First-principles data

compound; case; theory; remark; Arrhenius activation energy E_a,des for desorption of the intact molecule, T = 250 °C [eV]; common logarithm of k_des in s⁻¹ for the molecularly adsorbed species leaving intact at 150 °C; common logarithm of k_des in s⁻¹ for the molecularly adsorbed species leaving intact at 250 °C; common logarithm of k_des in s⁻¹ for the molecularly adsorbed species leaving intact at 350 °C
amorphous SiO2 with 4.1 OH/nm²; "tris(dimethylamino)silane adsorbed on a full inhibitor layer of (dimethylamino)trimethylsilane (bound by SiMe3(NMe2) + H* → SiC3H9* + C2H7N; 2.8 per nm²), less one molecule per cell,, 1.45 nm² surface unit cell"; transition-state theory on ωB97M-V//r2SCAN+rVV10; "not checked against measurements; one patch of a glass that a learned potential made; the slab has a lower form; with estimated vibrations"; 0.69; 10.1; 11.7; 12.7